Relaxed structures from a DFT study of these cases:
- N on O's site with added H near the interface of amorphous Al2O3 on amorphous InGaZnO4
- N on O's site near the interface of amorphous Al2O3 on amorphous InGaZnO4

They can include metastable forms and reference structures, such as a clean host or a free molecule. Learned potentials proposed many of the starting structures, and made any amorphous part.

A periodic cell (Al52Ga20HIn20NO157Zn20, charge +4), relaxed in r2SCAN:
271
Lattice="11 0 0 0 11 0 0 0 25.6374" pbc="T T T"
Ga 8.421 3.637 0.085
O 0.403 10.206 0.173
O 7.574 9.578 0.297
In 2.545 3.871 0.444
Zn 3.617 0.434 0.639
O 5.774 7.186 0.683
Zn 7.005 0.395 0.817
O 9.208 5.188 0.862
Ga 5.795 5.277 0.925
In 3.658 7.571 1.037
In 9.473 9.294 1.023
O 5.832 3.235 1.147
O 1.471 7.859 1.135
In 0.085 6.196 1.186
O 3.908 5.31 1.341
O 9.006 2.532 1.537
Zn 10.908 2.759 1.494
O 3.405 9.854 1.716
Zn 1.473 9.817 1.812
O 3.323 2.102 1.873
O 1.02 4.24 2.164
O 0.759 1.108 2.352
O 9.45 7.569 2.384
O 5.993 0.587 2.518
Ga 5.139 2.202 2.454
Zn 8.478 5.711 2.59
O 8.896 10.681 2.592
O 6.459 5.524 2.778
O 4.274 7.548 3.083
Zn 4.456 4.937 3.208
Ga 2.239 1.647 3.333
Zn 8.656 2.875 3.343
Ga 10.446 0.269 3.354
O 0.81 6.628 3.431
O 0.395 9.612 3.473
In 4.237 9.737 3.638
Ga 10.495 7.905 3.838
O 9.374 4.55 3.9
Ga 1.121 4.812 3.943
O 4.816 3.106 4.032
Zn 2.589 7.199 3.989
In 6.306 7.251 4.066
O 6.149 9.276 4.176
In 7.32 10.992 4.181
O 2.961 0.298 4.374
O 3.003 5.323 4.44
O 7.577 2.109 4.646
O 1.762 2.959 4.552
O 10.23 1.367 4.768
O 8.114 6.917 5.068
O 2.972 8.662 5.172
Zn 1.317 9.646 5.28
Ga 5.987 2.495 5.429
H 4.501 6.081 5.534
Zn 0.149 2.876 5.646
O 10.682 8.165 5.618
O 0.37 4.928 5.705
O 5.675 0.696 5.78
In 9.051 5.134 5.849
O 8.409 10.226 5.83
In 3.248 3.766 5.909
O 5.22 6.618 5.915
Zn 3.646 0.497 6.224
O 5.248 3.692 6.594
In 9.84 0.51 6.715
In 8.761 8.271 6.695
Zn 0.436 6.644 6.767
O 0.761 10.681 6.772
In 3.804 7.961 7.066
O 3.07 2.122 7.177
O 10.208 2.592 7.268
N 3.032 5.5 7.342
O 7.799 4.373 7.386
Zn 6.033 5.27 7.364
O 4.236 10.057 7.361
O 9.621 6.393 7.484
In 6.52 10.651 7.549
O 1.668 7.856 7.614
O 6.964 8.569 7.685
O 2.127 5.357 8.135
Ga 0.795 9.455 8.13
O 8.455 0.495 8.273
O 6.056 1.709 8.497
Ga 4.292 2.248 8.564
In 8.001 2.561 8.553
O 10.056 8.99 8.569
Zn 8.69 5.486 8.971
In 0.184 2.958 9.08
O 5.874 5.912 9.139
O 4.234 8.129 9.163
Ga 3.987 10.012 9.28
O 0.098 0.909 9.48
O 1.991 9.617 9.517
O 3.648 0.835 9.608
Zn 2.12 7.526 9.642
In 6.369 8.028 9.638
O 9.323 3.787 9.708
O 5.906 10.181 9.697
O 4.369 3.465 10.011
O 1.695 3.777 10.078
Ga 9.935 7.889 10.099
O 8.266 7.004 10.176
Zn 1.796 0.376 10.255
In 9.422 0.145 10.415
Ga 4.668 5.268 10.382
O 0.384 6.822 10.382
Zn 6.078 0.992 10.489
O 7.936 1.621 10.619
O 3.146 6.363 10.798
Ga 2.974 2.902 11.206
O 9.711 9.307 11.295
In 1.242 5.278 11.653
O 2.174 1.39 11.79
In 9.052 2.938 11.826
O 3.406 9.379 11.842
O 5.441 5.909 11.959
Zn 7.522 6.345 12.009
Ga 4.215 7.523 11.966
O 5.893 8.454 12.006
O 5.221 1.234 12.193
O 10.89 3.695 12.29
O 10.07 0.987 12.436
O 2.969 4.185 12.469
O 8.09 4.63 12.485
Zn 4.953 10.345 12.52
Ga 0.841 1.216 12.998
Ga 9.797 8.908 13.099
O 8.291 7.764 13.248
Ga 2.265 9.105 13.307
O 0.54 8.227 13.371
Zn 4.377 4.914 13.482
O 3.259 7.349 13.503
Ga 5.965 2.022 13.646
O 7.843 2.197 13.732
O 0.729 5.543 13.697
Ga 6.674 8.454 13.797
O 1.432 10.712 13.883
O 5.879 3.814 14.021
Al 0.002 3.996 14.101
Al 7.711 4.114 14.126
O 6.25 10.222 14.082
O 0.708 2.377 14.376
O 9.505 9.997 14.546
Al 0.664 6.972 14.636
In 9.322 1.109 14.839
O 9.385 3.848 14.897
O 7.423 5.623 15.088
O 3.099 9.265 15.074
O 5.334 1.482 15.341
O 4.122 5.717 15.343
Al 3.641 7.542 15.326
O 5.725 7.65 15.26
O 10.193 7.253 15.546
Al 1.904 10.444 15.624
Al 6.186 10.97 15.689
O 3.026 3.408 15.759
O 1.97 6.816 15.764
Al 5.802 5.761 15.902
Al 9.819 8.996 15.997
Al 1.358 2.523 16.085
O 0.634 4.26 16.066
Al 2.426 5.067 16.055
Al 8.648 6.513 16.055
O 7.836 0.347 16.237
O 2.195 1.004 16.284
Al 4.585 2.807 16.351
O 8.198 8.278 16.359
O 0.432 9.677 16.38
O 10.49 1.898 16.573
Al 9.794 3.62 16.724
O 5.726 4.146 16.802
O 5.535 9.796 16.818
Al 6.528 8.27 16.956
O 8.935 5.199 17.233
O 8.065 2.855 17.269
O 3.959 7.7 17.277
O 6.649 6.438 17.422
Al 7.274 4.373 17.653
O 2.703 10.183 17.692
Al 7.914 1.194 17.793
O 4.272 1.941 17.848
O 2.499 5.234 17.825
Al 4.174 9.346 17.839
Al 2.625 1.068 18.107
O 1.529 2.598 18.065
Al 0.958 9.599 18.087
Al 2.728 6.9 18.303
Al 10.877 1.817 18.636
O 10.32 3.553 18.57
O 1.386 7.981 18.609
O 10.208 9.121 18.646
O 6.492 0.578 18.656
Al 1.172 4.331 18.659
O 6.788 8.559 18.731
O 9.314 0.859 18.816
O 0.862 0.23 18.857
O 0.143 5.764 19.02
Al 7.241 6.85 19.171
Al 9.469 5.077 19.315
Al 10.714 7.473 19.35
Al 5.084 1.551 19.385
O 7.492 4.758 19.373
O 8.965 6.859 19.417
O 4.566 9.389 19.627
Al 9.498 10.343 19.695
O 3.367 0.903 19.85
Al 6.412 10.019 19.78
O 3.505 6.772 19.896
O 1.981 4.255 20.305
O 5.897 2.874 20.375
O 5.981 6.447 20.361
O 0.502 1.935 20.537
O 8.014 10.19 20.55
Al 0.998 0.245 20.707
Al 4.851 7.805 20.7
Al 6.138 4.688 20.751
O 5.583 0.394 20.881
Al 3.817 10.518 20.942
Al 3.001 5.521 21.019
O 2.102 9.882 21.001
O 9.754 4.747 21.092
O 0.126 7.528 21.079
O 10.487 10.45 21.128
Al 1.407 3.061 21.463
O 6.184 8.811 21.479
Al 6.473 1.754 21.677
O 4.415 4.643 21.656
Al 1.716 8.187 21.806
Al 0.145 5.805 21.875
O 3.653 8.248 22.003
O 8.165 2.204 22.127
O 1.916 6.334 22.129
Al 7.619 9.536 22.129
Al 8.752 3.928 22.29
O 7.188 4.816 22.272
O 2.804 2.412 22.399
O 0.663 4.067 22.642
Al 10.567 10.124 22.849
O 3.972 10.898 22.786
O 0.967 0.496 22.919
Al 4.164 3.42 22.901
O 9.089 8.968 22.95
O 7.089 0.032 23.107
O 5.608 2.392 23.111
Al 2.63 0.884 23.282
O 0.806 8.86 23.303
O 10.223 6.002 23.398
Al 4.223 7.912 23.615
Al 8.365 1.284 23.671
Al 6.663 5.767 23.678
O 5.1 6.439 23.685
Al 5.427 10.794 23.798
Al 9.411 7.45 23.864
O 9.291 3.631 24.009
O 9.816 0.385 24.052
Al 10.995 4.263 24.227
O 7.69 7.136 24.255
O 5.442 9.098 24.281
O 4.067 3.483 24.683
Al 0.498 0.85 24.774
O 2.916 8.142 24.771
O 2.328 0.868 24.985
Al 5.733 2.651 24.999
O 6.752 4.574 25.044
Al 1.121 8.514 25.033
O 7.509 1.953 25.091
O 0.427 2.624 25.233
Al 6.658 8.238 25.239
O 5.262 0.802 25.274
O 1.107 5.184 25.279
O 10.339 7.856 25.332

A periodic cell (Al52Ga20HIn20NO157Zn20, charge +6), relaxed in HSE06:
271
Lattice="11 0 0 0 11 0 0 0 25.6374" pbc="T T T"
Ga 8.391 3.656 0.112
O 0.318 10.186 0.119
O 7.487 9.479 0.242
In 2.616 3.796 0.498
Zn 3.609 0.486 0.657
O 5.687 7.105 0.662
Zn 6.849 0.255 0.768
In 9.402 9.33 0.915
Ga 5.709 5.184 1.023
O 9.098 5.267 0.951
In 3.579 7.543 1.029
In 10.931 6.3 1.051
O 1.377 7.879 1.109
O 5.837 3.182 1.163
Zn 10.994 2.501 1.313
O 9.135 2.644 1.512
O 3.841 5.243 1.464
O 3.304 9.809 1.617
Zn 1.383 9.877 1.788
O 3.441 2.068 1.904
O 1.311 3.631 2.259
Zn 8.14 6.204 2.3
O 0.769 0.93 2.406
O 9.392 7.696 2.375
O 5.754 0.362 2.45
O 8.785 10.684 2.458
Ga 5.363 2.176 2.594
O 6.425 5.567 2.807
O 4.112 7.494 3.066
O 0.639 6.396 3.234
Ga 10.315 0.193 3.292
Ga 2.18 1.876 3.271
Zn 8.886 2.899 3.353
Zn 4.097 4.771 3.358
O 0.275 9.562 3.522
In 4.208 9.824 3.453
O 7.207 2.154 3.772
Ga 0.905 4.594 3.783
Ga 10.524 7.827 3.821
Zn 2.432 7.117 3.968
O 4.806 3.12 4.103
In 7.243 10.948 4.071
In 5.959 7.199 4.194
O 6.006 9.27 4.223
O 2.973 0.464 4.349
O 10.014 4.247 4.381
O 2.59 5.253 4.562
O 9.866 1.263 4.673
O 1.522 2.902 4.738
O 2.739 8.8 4.871
O 7.849 6.806 5.036
Zn 1.497 10.244 5.007
Ga 6.27 2.711 5.298
Zn 10.788 2.81 5.598
O 10.506 7.635 5.609
O 5.978 0.923 5.768
In 8.64 5.078 5.803
O 8.288 10.086 5.785
O 4.973 6.98 6.02
Zn 3.964 0.865 6.058
In 2.632 3.99 6.296
O 4.897 4.272 6.276
O 7.498 3.501 6.43
In 8.714 8.131 6.6
O 0.601 10.53 6.645
In 9.71 0.348 6.693
In 3.582 8.326 6.684
Zn 0.255 6.383 7.027
O 0.772 4.51 7.052
O 3.319 2.282 7.193
O 9.937 2.378 7.227
O 4.356 10.275 7.163
N 5.064 4.784 7.386
O 9.225 6.135 7.495
O 1.697 7.653 7.524
In 6.54 10.645 7.477
Zn 5.826 7.017 7.721
O 7.114 8.522 7.873
O 3.997 5.005 7.993
Ga 0.836 9.296 7.965
O 8.365 0.366 8.282
In 7.966 2.493 8.397
O 10.17 8.785 8.53
O 5.95 1.869 8.571
In 0.192 3.165 8.723
O 4.29 8.159 8.71
Ga 4.059 2.357 8.88
Ga 4.051 10.046 9.062
Zn 8.429 5.628 9.243
O 2.083 9.693 9.273
O 6.345 6.2 9.43
O 0.074 1.118 9.473
O 9.231 3.867 9.492
Zn 2.424 7.585 9.456
O 2.049 3.275 9.61
O 3.712 0.76 9.681
O 5.929 10.2 9.653
In 6.793 8.332 10.024
Zn 1.817 0.535 10.091
Ga 10.207 7.991 10.216
O 4.754 3.61 10.259
Zn 6.158 1.049 10.42
In 9.541 0.257 10.476
Ga 4.967 5.452 10.461
O 0.738 7.039 10.48
O 8.556 7.164 10.467
O 8.04 1.67 10.577
O 3.485 6.58 10.724
H 4.764 3.131 11.103
O 9.903 9.437 11.364
Ga 1.86 3.189 11.454
In 9.214 3.015 11.671
O 2.028 1.411 11.801
O 6.002 8.594 12.044
O 3.454 9.377 11.966
O 0.139 3.731 12.082
O 5.564 6.015 12.149
In 1.649 6.125 12.112
Ga 4.372 7.632 12.06
O 5.326 1.304 12.152
Zn 7.679 6.361 12.252
O 2.845 4.427 12.364
O 10.051 1.085 12.539
O 8.214 4.585 12.455
Zn 4.92 10.484 12.546
Ga 0.829 1.095 13.105
Ga 9.851 8.99 13.178
O 8.337 7.878 13.314
O 3.133 7.233 13.392
O 0.548 8.181 13.445
Ga 2.261 9.104 13.363
Zn 4.37 4.851 13.455
Ga 5.988 2.018 13.676
O 0.467 5.646 13.734
O 7.824 2.193 13.778
Ga 6.745 8.559 13.911
O 5.903 3.83 13.96
O 1.435 10.649 13.982
Al 0.063 3.993 14.062
Al 7.77 4.06 14.092
O 6.218 10.287 14.125
O 0.913 2.468 14.282
O 9.545 10.031 14.633
O 9.451 3.788 14.824
Al 0.543 6.984 14.823
In 9.246 1.121 14.866
O 7.469 5.618 15.006
O 3.115 9.177 15.066
O 5.69 7.636 15.211
O 4.132 5.696 15.316
O 5.325 1.5 15.357
Al 3.636 7.48 15.363
Al 1.963 10.387 15.723
Al 6.156 10.992 15.749
O 3.058 3.401 15.77
Al 5.841 5.709 15.814
O 1.974 6.758 15.755
O 10.132 7.289 15.754
O 0.667 4.253 16.041
Al 1.379 2.503 16.053
Al 2.438 5.027 16.092
Al 8.542 6.54 16.147
Al 9.777 9.045 16.148
O 7.816 0.313 16.266
O 2.232 0.996 16.279
O 8.095 8.351 16.287
Al 4.593 2.8 16.382
O 0.464 9.635 16.391
O 10.523 1.886 16.457
Al 9.828 3.592 16.683
O 5.762 4.134 16.761
O 5.48 9.78 16.814
Al 6.463 8.261 16.944
O 8.088 2.803 17.232
O 8.928 5.136 17.189
O 6.732 6.431 17.319
O 3.952 7.659 17.285
Al 7.303 4.308 17.629
O 2.69 10.148 17.637
Al 7.91 1.168 17.807
O 2.496 5.209 17.845
O 4.276 1.946 17.872
Al 4.152 9.309 17.854
Al 2.627 1.065 18.109
O 1.52 2.572 18.054
Al 0.955 9.576 18.096
Al 2.714 6.87 18.327
O 10.32 3.514 18.542
O 10.155 9.087 18.531
O 6.479 0.548 18.64
O 1.369 7.956 18.608
Al 10.899 1.795 18.683
Al 1.163 4.298 18.665
O 6.729 8.504 18.711
O 9.334 0.832 18.782
O 0.869 0.197 18.863
O 0.128 5.725 18.999
Al 7.224 6.802 19.144
O 7.477 4.74 19.337
Al 9.46 5.037 19.304
Al 10.697 7.429 19.316
Al 5.085 1.521 19.399
O 8.953 6.827 19.35
O 4.538 9.359 19.617
Al 9.484 10.303 19.639
O 3.367 0.864 19.83
Al 6.386 9.982 19.767
O 3.491 6.739 19.902
O 1.963 4.225 20.308
O 5.966 6.408 20.333
O 5.903 2.849 20.375
O 0.496 1.907 20.526
O 8.003 10.144 20.498
Al 0.985 0.21 20.742
Al 4.838 7.767 20.694
Al 6.122 4.658 20.753
O 5.585 0.375 20.866
Al 3.797 10.478 20.921
Al 2.984 5.487 21.024
O 0.107 7.494 21.044
O 2.09 9.83 20.959
O 9.726 4.722 21.086
O 10.473 10.377 21.063
O 6.159 8.795 21.436
Al 1.396 3.031 21.466
Al 6.464 1.736 21.686
O 4.399 4.61 21.654
Al 1.699 8.152 21.773
Al 0.124 5.777 21.875
O 3.631 8.207 21.988
O 1.89 6.306 22.117
Al 7.588 9.515 22.083
O 8.154 2.187 22.157
Al 8.736 3.918 22.314
O 7.165 4.788 22.274
O 2.795 2.399 22.407
O 0.641 4.041 22.636
O 3.959 10.868 22.736
O 0.977 0.457 22.805
Al 10.506 10.03 22.771
Al 4.161 3.395 22.909
O 9.04 8.899 22.883
O 5.603 2.377 23.115
O 7.062 10.988 23.084
Al 2.631 0.85 23.249
O 0.78 8.841 23.268
O 10.22 5.99 23.39
Al 4.161 7.849 23.602
Al 8.33 1.23 23.674
Al 6.617 5.699 23.697
O 5.072 6.402 23.67
Al 9.345 7.402 23.813
Al 5.393 10.739 23.76
O 9.794 0.303 23.943
O 9.259 3.666 24.047
Al 0.001 4.133 24.236
O 7.645 7.074 24.241
O 5.366 9.048 24.254
Al 0.48 0.742 24.639
O 4.065 3.454 24.693
O 2.846 8.033 24.754
O 2.298 0.731 24.935
Al 5.745 2.613 25.01
Al 1.083 8.524 25.002
O 7.516 1.899 25.117
O 0.397 2.477 25.075
O 6.71 4.535 25.08
O 5.237 0.764 25.219
Al 6.561 8.145 25.192
O 10.268 7.861 25.273
O 0.99 4.993 25.458

A periodic cell (Al52Ga20HIn20NO157Zn20, charge +5, net moment 1 μB), relaxed in HSE06:
271
Lattice="11 0 0 0 11 0 0 0 25.6374" pbc="T T T"
Ga 8.41 3.673 0.041
O 0.364 10.198 0.171
O 7.554 9.548 0.312
In 2.548 3.9 0.389
Zn 3.588 0.429 0.579
O 5.74 7.194 0.656
Zn 6.929 0.354 0.772
O 9.169 5.231 0.863
Ga 5.783 5.294 0.903
In 3.635 7.557 1.017
In 9.456 9.289 1.012
O 5.826 3.229 1.13
In 0.057 6.195 1.144
O 1.45 7.837 1.113
O 3.893 5.311 1.327
Zn 10.922 2.802 1.441
O 9.022 2.574 1.462
O 3.38 9.858 1.683
O 3.299 2.115 1.821
Zn 1.453 9.79 1.773
O 0.99 4.312 2.17
O 0.715 1.156 2.34
Ga 5.112 2.177 2.399
O 9.53 7.603 2.414
O 5.914 0.533 2.516
Zn 8.451 5.827 2.576
O 8.91 10.663 2.622
O 6.426 5.565 2.767
O 4.281 7.564 3.07
Zn 8.593 3.033 3.201
Zn 4.457 4.973 3.186
Ga 2.209 1.684 3.267
Ga 10.437 0.3 3.361
O 0.921 6.687 3.504
O 0.466 9.672 3.492
In 4.325 9.811 3.516
Ga 10.62 7.972 3.836
O 9.29 4.644 3.896
O 4.822 3.085 3.98
Ga 1.134 4.858 3.95
In 6.209 7.247 4.134
Zn 2.658 7.263 4.077
O 6.163 9.283 4.182
In 7.36 10.982 4.192
O 2.999 0.37 4.337
O 7.627 2.112 4.483
O 1.772 2.982 4.507
O 3.059 5.337 4.537
O 10.355 1.275 4.864
O 3.068 8.814 5.135
Zn 1.548 10.023 5.144
O 7.883 6.842 5.237
Ga 6.116 2.557 5.353
H 4.338 6.114 5.636
O 10.555 8.103 5.617
Zn 0.158 2.871 5.672
In 3.396 3.622 5.702
O 0.344 4.894 5.672
O 5.801 0.779 5.772
In 9.003 5.138 5.856
O 8.38 10.252 5.9
O 5.027 6.677 6.034
Zn 3.835 0.574 6.164
O 5.342 3.821 6.406
Zn 0.404 6.64 6.691
In 8.723 8.24 6.7
In 9.899 0.454 6.788
O 0.801 10.601 6.774
In 3.874 8.199 7.014
O 3.205 2.168 7.136
O 10.271 2.534 7.321
O 7.814 4.315 7.397
Zn 6.073 5.288 7.395
O 4.365 10.194 7.376
O 9.617 6.348 7.479
O 1.806 7.698 7.541
In 6.618 10.68 7.577
N 3.034 5.07 7.69
O 6.984 8.597 7.736
Ga 0.857 9.29 8.024
O 2.033 5.164 8.209
O 8.49 0.504 8.317
O 6.079 1.733 8.532
O 10.134 8.898 8.531
Ga 4.313 2.217 8.617
In 8.025 2.546 8.588
Zn 8.704 5.479 8.986
O 4.281 8.168 9.081
In 0.12 2.897 9.177
O 5.918 5.915 9.175
Ga 4.058 10.046 9.291
O 2.04 9.591 9.411
O 3.627 0.83 9.618
O 0.08 0.872 9.554
O 9.296 3.778 9.748
Zn 2.199 7.61 9.723
In 6.392 8.032 9.664
O 5.938 10.191 9.739
O 4.313 3.487 10
O 1.64 3.793 10.07
Ga 9.973 7.89 10.107
O 8.303 7.011 10.193
Zn 1.794 0.305 10.253
Ga 4.712 5.264 10.414
O 0.45 6.855 10.403
Zn 6.134 0.982 10.546
In 9.447 0.156 10.55
O 7.974 1.613 10.668
O 3.21 6.384 10.781
Ga 2.916 2.923 11.202
O 9.742 9.292 11.322
In 1.223 5.3 11.68
O 2.124 1.401 11.755
In 9.041 2.947 11.891
O 3.388 9.354 11.853
O 5.454 5.888 11.996
Zn 7.544 6.342 12.033
Ga 4.237 7.496 12.011
O 5.891 8.436 12.016
O 5.236 1.217 12.22
O 10.873 3.724 12.294
O 2.955 4.219 12.44
O 10.078 1.002 12.521
O 8.059 4.615 12.514
Zn 4.927 10.334 12.554
Ga 0.868 1.212 13.044
Ga 9.799 8.883 13.137
O 8.282 7.768 13.259
Ga 2.264 9.082 13.336
O 0.538 8.218 13.41
Zn 4.364 4.883 13.509
O 3.256 7.337 13.523
Ga 5.962 2.01 13.678
O 0.719 5.554 13.711
O 7.837 2.189 13.763
Ga 6.671 8.449 13.822
O 1.457 10.704 13.899
O 5.869 3.796 14.052
Al 0.007 4.003 14.114
O 6.232 10.208 14.102
Al 7.7 4.106 14.158
O 0.784 2.427 14.363
O 9.498 9.979 14.573
Al 0.652 6.964 14.676
In 9.292 1.08 14.862
O 9.388 3.854 14.897
O 7.416 5.612 15.112
O 3.1 9.248 15.087
Al 3.637 7.527 15.347
O 5.722 7.637 15.271
O 5.322 1.469 15.36
O 4.119 5.709 15.359
O 10.176 7.243 15.574
Al 1.913 10.431 15.648
Al 6.169 10.958 15.709
O 3.031 3.408 15.777
O 1.968 6.804 15.785
Al 5.796 5.749 15.919
Al 9.813 8.983 16.031
Al 1.362 2.525 16.087
O 0.634 4.261 16.083
Al 2.425 5.059 16.075
Al 8.628 6.508 16.087
O 7.815 0.339 16.247
O 2.189 1.001 16.288
Al 4.583 2.802 16.367
O 8.185 8.272 16.374
O 0.434 9.66 16.38
O 10.479 1.891 16.531
Al 9.792 3.61 16.72
O 5.723 4.137 16.818
O 5.525 9.781 16.83
Al 6.514 8.257 16.966
O 8.932 5.185 17.247
O 8.062 2.848 17.267
O 3.952 7.689 17.285
O 6.652 6.427 17.426
Al 7.273 4.363 17.656
O 2.692 10.174 17.681
Al 7.902 1.192 17.797
O 2.489 5.228 17.838
Al 4.16 9.335 17.84
O 4.26 1.933 17.856
Al 2.615 1.061 18.105
O 1.515 2.586 18.061
Al 0.951 9.588 18.086
Al 2.715 6.894 18.305
Al 10.874 1.81 18.64
O 10.317 3.543 18.562
O 1.375 7.974 18.617
O 10.194 9.109 18.619
O 6.482 0.576 18.659
Al 1.158 4.322 18.652
O 6.761 8.539 18.739
O 9.312 0.851 18.799
O 0.852 0.217 18.852
O 0.136 5.753 19.038
Al 7.23 6.835 19.175
Al 9.458 5.072 19.301
Al 10.701 7.465 19.344
Al 5.07 1.539 19.386
O 7.477 4.753 19.375
O 8.956 6.852 19.402
O 4.551 9.385 19.623
Al 9.489 10.333 19.671
O 3.356 0.89 19.844
Al 6.397 10.011 19.775
O 3.504 6.766 19.89
O 1.982 4.243 20.291
O 5.879 2.869 20.372
O 5.975 6.441 20.372
O 0.493 1.926 20.523
O 8.005 10.178 20.527
Al 0.98 0.235 20.699
Al 6.122 4.682 20.745
Al 4.843 7.8 20.691
O 5.574 0.39 20.878
Al 3.8 10.503 20.928
Al 2.99 5.515 21.005
O 2.084 9.877 20.998
O 9.73 4.748 21.082
O 0.102 7.533 21.072
O 10.469 10.438 21.107
Al 1.398 3.055 21.44
O 6.169 8.817 21.471
Al 6.465 1.752 21.661
O 4.401 4.637 21.656
Al 0.129 5.805 21.843
Al 1.698 8.182 21.787
O 3.637 8.248 21.99
O 8.15 2.206 22.122
O 1.897 6.335 22.099
Al 7.61 9.535 22.106
Al 8.733 3.93 22.273
O 7.167 4.807 22.269
O 2.783 2.405 22.39
O 0.652 4.071 22.606
Al 10.547 10.116 22.826
O 3.95 10.893 22.766
O 0.936 0.493 22.886
Al 4.153 3.397 22.876
O 9.072 8.966 22.936
O 7.085 0.026 23.091
O 5.59 2.367 23.098
Al 2.599 0.866 23.245
O 0.786 8.857 23.291
O 10.225 6.005 23.381
Al 4.206 7.932 23.601
Al 8.345 1.28 23.655
Al 6.642 5.775 23.657
O 5.093 6.467 23.684
Al 9.401 7.448 23.841
Al 5.415 10.806 23.752
O 9.799 0.384 24.033
O 9.284 3.649 23.991
Al 10.989 4.27 24.184
O 7.679 7.135 24.235
O 5.425 9.118 24.267
Al 0.471 0.85 24.737
O 4.065 3.481 24.66
O 2.9 8.143 24.766
O 2.29 0.83 24.943
Al 5.73 2.651 24.975
O 6.734 4.587 25.033
Al 1.097 8.508 25.012
O 7.49 1.956 25.069
O 0.435 2.628 25.192
Al 6.633 8.231 25.206
O 5.248 0.796 25.251
O 1.089 5.172 25.262
O 10.317 7.854 25.32
